- 4H-carborundum, S-for-C substitution (SC), polytype 4H, site C_h, defect charge q = 0, defect conc. 1E20/cm3, directional avg.: HSE06 (partly with r2SCAN force constants) + T-matrix and Boltzmann transport (remark: the same calculation in r2SCAN missed its lab check; from a small supercell, whose images affect the defect strongly) κL at 200 K 469 W m-1 K-1, κL at 400 K 182 W m-1 K-1, κL at 600 K 118 W m-1 K-1
- a shorted capacitor of polar (Pca21) Hf0.5Zr0.5O2 (001) between Cu(111) electrodes, 8 cation planes thick, ordered alloy, fcc Cu strained to fit the film, abrupt single-domain model, polarization counted from cubic fluorite: PBEsol on r2SCAN+rVV10 geometries (remark: not checked against measurements) normal component of the electric field within the film (negative if directed against the polarisation) 2.4 MV/cm